Q: What does DFT (r2SCAN) give for KFeNpN3 in #2?
A: The electric field gradient (EFG) V_zz at potassium nuclei is -2.33 ×10²¹ V/m², the quadrupole asymmetry parameter for potassium is 0.73, the abs(C_Q) for K is 3.39 MHz, the K NQR frequency ν_NQR (highest line) is 1.84 MHz, the electric field gradient (EFG) V_zz at iron nuclei is 8.56 ×10²¹ V/m² and the quadrupole asymmetry parameter for iron is 0.86.

Q: What does DFT (r2SCAN) give for lanthanum scandate (LaScO3) in #194?
A: The electric field gradient (EFG) V_zz at lanthanum nuclei is 19.2 ×10²¹ V/m², the quadrupole asymmetry parameter for lanthanum is 0.00, the abs(C_Q) for La is 95.6 MHz, the La NQR frequency ν_NQR (highest line) is 20.5 MHz, the electric field gradient (EFG) V_zz at scandium nuclei is -9.51 ×10²¹ V/m² and the quadrupole asymmetry parameter for scandium is 0.00.